Calculated properties

Compound	Space group	System	Functional	Remark	Result
Ca3Pd intermetallic	Pnma	(010) face, 9.6-Å-thick slab	r²SCAN	-	work function Φ 2.72 eV
NbPd3Zn2 intermetallic	P4/mmm	Mo atom occupying a Nb lattice site (Mo_Nb), 1-in-4 replacement	r²SCAN	-	unit cell dimension a 2.845 Å; unit cell dimension c 10.78 Å; mean distance between the dopant and its 12 nearest neighbours 2.830 Å; per-atom volume change ΔV/V0 -0.724 %
ZrPtSe2Te2	Cm	two-dimensional crystal, 2 monolayers	HSE06+D3(BJ)	-	calculated band gap 0.53 eV
Pd15CuIn4 intermetallic	P4/mmm	neutral vacancy on the Pd sublattice (V_Pd) (site 5 of 6), supercell size: 40 atoms, reference: pure elements	r²SCAN	-	defect formation energy 1.09 eV
Zr4ZnC2Bi	P-6m2	neutral Zr-on-Bi antisite (Zr_Bi), supercell size: 32 atoms, reference: pure elements	PET-OMAD-S (machine-learned potential)	-	defect formation energy 0.96 eV
Al2Te2BrI	P1	-	MACE-MPA-0+D3(BJ) (machine-learned potential)	-	cell volume per atom 34.4 A^3/atom
Zn2CrAl3O8 (zinc chromium aluminum oxide)	R-3m	neutral Al-on-Zn antisite (Al_Zn), supercell size: 28 atoms, reference: pure elements	LDA	doubtful: it includes the strain energy of another functional's geometry	defect formation energy -1.10 eV
V6FeIr intermetallic	Pm-3	neutral interstitial N (N_i), cell size N_atoms = 32	PBEsol	-	near-Fermi-level density of states (DOS, window half-width ≈ 0.4 eV) 0.825 states/eV per atom